- orthorhombic Ni4 Sc5 Si6 [No. 71]: r2SCAN resistivity times mean free path along worst axis 79.7 ×10⁻¹⁶ Ω m²
- Y4Ni2GaGe4 [C2/m]: r2SCAN resistivity times mean free path along worst axis 42.1 ×10⁻¹⁶ Ω m²
- NiPd2Te2 [Ibam]: r2SCAN resistivity times mean free path along worst axis 19.2 ×10⁻¹⁶ Ω m²
- tetragonal Hf2 In1 Rh3 [No. 123]: r2SCAN resistivity times mean free path along worst axis 67.5 ×10⁻¹⁶ Ω m²
- BaIr12B6 [R-3m]: r2SCAN resistivity times mean free path along worst axis 16.9 ×10⁻¹⁶ Ω m²
- triclinic Al1 La3 Ru1 [No. 2]: r2SCAN resistivity times mean free path along worst axis 48.9 ×10⁻¹⁶ Ω m²
- Ca2Rh5Ga4 [Fmmm]: r2SCAN resistivity times mean free path along worst axis 34.0 ×10⁻¹⁶ Ω m²
- monoclinic Ba1 Ge2 Pt3 [No. 12]: r2SCAN resistivity times mean free path along worst axis 40.8 ×10⁻¹⁶ Ω m²
- orthorhombic Nb6 Pt5 Rh1 [No. 71]: r2SCAN resistivity times mean free path along worst axis 9.81 ×10⁻¹⁶ Ω m²
- BaIrSn3 [I4mm]: r2SCAN resistivity times mean free path along worst axis 30.3 ×10⁻¹⁶ Ω m²
- orthorhombic Nb1 Pt1 Si1 [No. 62]: r2SCAN resistivity times mean free path along worst axis 25.6 ×10⁻¹⁶ Ω m²
- hexagonal Al3 C1 Zr5 [No. 193]: r2SCAN resistivity times mean free path along worst axis 41.8 ×10⁻¹⁶ Ω m²
- tetragonal In5 Ir1 Pu1 [No. 123]: r2SCAN resistivity times mean free path along worst axis 27.6 ×10⁻¹⁶ Ω m²
- tetragonal La2 N6 Re2 Th1 [No. 139]: r2SCAN resistivity times mean free path along worst axis 275 ×10⁻¹⁶ Ω m²
- orthorhombic Ba2 Bi1 [No. 62]: r2SCAN+rVV10 resistivity times mean free path along worst axis 687 ×10⁻¹⁶ Ω m², spin polarisation of current -21 %
- tetragonal Ag1 Ba1 Pt1 Sb2 [No. 129]: r2SCAN+rVV10 resistivity times mean free path along worst axis 44.9 ×10⁻¹⁶ Ω m²
- monoclinic Rh1 Sr1 Zn3 [No. 12]: r2SCAN resistivity times mean free path along worst axis 44.6 ×10⁻¹⁶ Ω m²
- orthorhombic Ag1 Ga2 Mg5 [No. 55]: r2SCAN resistivity times mean free path along worst axis 15.5 ×10⁻¹⁶ Ω m²
- hexagonal Au1 C2 Nb3 [No. 194]: r2SCAN resistivity times mean free path along worst axis 17.5 ×10⁻¹⁶ Ω m²
- rhombohedral Ir1 Ni2 O6 Tl1 [No. 146]: r2SCAN+U resistivity times mean free path along worst axis 157 ×10⁻¹⁶ Ω m², spin polarisation of current 100 %
- tetragonal Cu1 Ni2 Pt1 [No. 139]: r2SCAN resistivity times mean free path along worst axis 10.5 ×10⁻¹⁶ Ω m², spin polarisation of current 46 %
- orthorhombic Ga4 Pd3 Zr2 [No. 64]: r2SCAN resistivity times mean free path along worst axis 22.1 ×10⁻¹⁶ Ω m²
- tetragonal Ge2 Ni4 Y1 [No. 136]: r2SCAN resistivity times mean free path along worst axis 15.6 ×10⁻¹⁶ Ω m²
- orthorhombic Mn1 Ni2 Zr2 [No. 71]: r2SCAN resistivity times mean free path along worst axis 22.9 ×10⁻¹⁶ Ω m²
- tetragonal Al1 Hf1 Zn2 [No. 123]: r2SCAN resistivity times mean free path along worst axis 17.9 ×10⁻¹⁶ Ω m²
- orthorhombic Au6 Ca1 Pd5 [No. 65]: r2SCAN resistivity times mean free path along worst axis 22.5 ×10⁻¹⁶ Ω m²
- LaNiPd [P-6m2]: r2SCAN resistivity times mean free path along worst axis 19.6 ×10⁻¹⁶ Ω m²
- orthorhombic Ca1 In2 Pd1 [No. 63]: r2SCAN resistivity times mean free path along worst axis 20.9 ×10⁻¹⁶ Ω m²
- orthorhombic Al3 Ca1 Ge2 La2 Pt1 [No. 38]: r2SCAN resistivity times mean free path along worst axis 31.2 ×10⁻¹⁶ Ω m²
- orthorhombic platinum diarsenide [No. 58]: r2SCAN resistivity times mean free path along worst axis 73.5 ×10⁻¹⁶ Ω m²
- tetragonal Bi5 Ca3 [No. 119]: r2SCAN+rVV10 resistivity times mean free path along worst axis 50.6 ×10⁻¹⁶ Ω m²
- trigonal Ag1 Pd2 Pt3 [No. 164]: r2SCAN resistivity times mean free path along worst axis 13.8 ×10⁻¹⁶ Ω m², spin polarisation of current 3 %